{"formula": "TaCu2RbSe4", "sg": "Ama2, No. 40", "xc": "r2SCAN+rVV10", "density ρ [g/cm3]": 5.67, "energy above the convex hull of competing phases [meV per atom]": -11, "cohesive energy E_c [eV/atom]": 4.39}
{"formula": "CdI2-type SiS2", "xc": "r2SCAN+rVV10", "density ρ [g/cm3]": 2.79, "energy above the convex hull of competing phases [meV per atom]": 98, "cohesive energy E_c [eV/atom]": 4.31, "measured": "SiS2 (Ibam): cohesive energy = 4.21 eV per atom (heats of formation); SiS2 (orthorhombic, Ibam): density = 2.02 g/cm³"}
{"formula": "LT-Mo2ZrO8", "xc": "r²SCAN", "density ρ [g/cm3]": 3.42, "energy above the convex hull of competing phases [meV per atom]": 8, "cohesive energy E_c [eV/atom]": 6.13, "measured": "Mo2ZrO8 (monoclinic, C2/c): density = 4.771 g/cm³ (powder, X-ray density, X-ray diffraction)"}
{"formula": "PtLa", "sg": "Cmcm, No. 63", "xc": "r²SCAN", "density ρ [g/cm3]": 10.96, "energy above the convex hull of competing phases [meV per atom]": -78, "cohesive energy E_c [eV/atom]": 6.08, "density of states at the Fermi level [per eV per atom]": 0.74}
{"formula": "Sc5GeS5", "sg": "C2/m, No. 12", "xc": "r2SCAN+rVV10", "density ρ [g/cm3]": 3.52, "energy above the convex hull of competing phases [meV per atom]": 11, "cohesive energy E_c [eV/atom]": 5.69, "density of states at the Fermi level [per eV per atom]": 0.20}
{"formula": "WCaN3", "sg": "C2/m, No. 12", "xc": "r²SCAN", "density ρ [g/cm3]": 6.10, "energy above the convex hull of competing phases [meV per atom]": 104, "cohesive energy E_c [eV/atom]": 5.68}
{"formula": "HfVP", "sg": "Pnma", "xc": "r²SCAN", "density ρ [g/cm3]": 9.71, "energy above the convex hull of competing phases [meV per atom]": -146, "cohesive energy E_c [eV/atom]": 5.98, "density of states at the Fermi level [per eV per atom]": 0.42}
{"formula": "Ca4Al6O12Te", "sg": "I-43m", "xc": "r²SCAN", "density ρ [g/cm3]": 2.78, "energy above the convex hull of competing phases [meV per atom]": -5, "cohesive energy E_c [eV/atom]": 6.09}
{"formula": "Zn5Sr2Si3", "sg": "P4mm, No. 99", "xc": "r²SCAN", "density ρ [g/cm3]": 5.10, "energy above the convex hull of competing phases [meV per atom]": 3, "cohesive energy E_c [eV/atom]": 2.85, "density of states at the Fermi level [per eV per atom]": 0.25}
{"formula": "Al2InP3", "sg": "Cc, No. 9", "xc": "r²SCAN", "density ρ [g/cm3]": 3.28, "energy above the convex hull of competing phases [meV per atom]": 3, "cohesive energy E_c [eV/atom]": 3.91}
{"formula": "SnSi2Te6", "sg": "C2/c", "xc": "r2SCAN+rVV10", "density ρ [g/cm3]": 5.05, "energy above the convex hull of competing phases [meV per atom]": 77, "cohesive energy E_c [eV/atom]": 3.18}
{"formula": "Al2Te4O11", "sg": "P2_1/c, No. 14", "xc": "r²SCAN", "density ρ [g/cm3]": 5.03, "energy above the convex hull of competing phases [meV per atom]": -2, "cohesive energy E_c [eV/atom]": 4.52}